Calculated properties

With DFT (r2SCAN), we obtain for a Tl atom occupying an Al lattice site (Tl_Al) in Sr2Pd4Zn3Al (space group #115) (1 in 4) a lattice constant a of 4.350 Å, a lattice constant c of 10.53 Å, a mean distance from the doped site to its 4 nearest neighbours of 2.741 Å and a change in volume per atom of 1.309 %.
Calculations on an O atom occupying a S lattice site (O_S) in Cu3AsS4 (space group #215) (1 in 16) with DFT-LDA yield a density of states within about 0.4 eV of the Fermi level of 0.367 states/eV per atom.
With DFT (r2SCAN), we obtain for the (100) face of Ge3Si2C (space group #119) (7.4 Å film, hydrogen-capped) a theoretical band gap of 0.56 eV.
With hybrid DFT (HSE06), we obtain for the (001) face of CaCoF4 (space group #88) (10.9 Å film) an ionization energy of 7.50 eV.
With DFT (r2SCAN), we obtain for TaMo3C2N2 (space group P-6m2) a lattice constant a of 2.906 Å, a lattice constant c of 11.38 Å, a density of 10.39 g/cm³, a mean distance to the nearest neighbour of 2.188 Å and a shortest distance between two atoms of 2.185 Å.
Calculations on the (010) face of Au6In2Sn (space group #12) (8.0 Å film) with hybrid DFT (HSE06) yield a theoretical band gap of 0.00 eV.
Calculations on Y2Cu6Al (space group #164) with SOGGA (remark: doubtful: it includes the strain energy of another functional's geometry) yield an energy of formation of -0.21 eV/atom.
With DFT (r2SCAN), we obtain for a Ni atom occupying a Co lattice site (Ni_Co) in TaCoGe (space group #216) (1 in 8) a lattice constant a of 5.668 Å, a mean distance from the doped site to its 8 nearest neighbours of 2.472 Å and a change in volume per atom of 0.264 %.